Computed values

With PET-OMAD-S+D3(BJ) (machine-learned potential), we obtain for kesterite copper zinc germanium sulfide (I$\bar{4}$) a volume of 17.6 Å³ per atom.